{"formula": "hexagonal Sb2Te", "sg": "P-3m1", "xc": "rev-vdW-DF2", "area-averaged γ of the equilibrium crystal shape (ECS) [J m⁻²]": 0.37, "relative area of the most exposed facet family in the Wulff construction [%]": 36, "equilibrium crystal shape (ECS) flatness": 1.86, "elongation of the Wulff polyhedron": 1, "sphericity of the equilibrium crystal shape": 0.87, "nanoparticle formation energy (size 5 nm) [eV/atom]": 0.045}
{"formula": "Sc3Bi2Te", "sg": "Cmcm", "xc": "r²SCAN+rVV10", "area-averaged γ of the equilibrium crystal shape (ECS) [J m⁻²]": 0.99, "equilibrium crystal shape (ECS) flatness": 1.002, "elongation of the Wulff polyhedron": 1.07, "sphericity of the equilibrium crystal shape": 0.95, "nanoparticle formation energy (size 5 nm) [eV/atom]": -0.839}